single adatom of Ru on Cu(100) with one quarter of its top-layer sites taken by Pd by r²SCAN+rVV10 (remark: the added element's arrangement is assumed) → nearest Cu neighbor distance in the transition-state geometry of the most favorable hop 2.34 Å, adatom height at the transition state of the easiest hop, relative to the clean surface's outermost atom 1.82 Å, Bader charge at the transition state of the lowest-barrier hop 0.17 e, absolute value of the Hirshfeld-projected spin moment on the adatom, easiest-hop TS 2.80 μ_B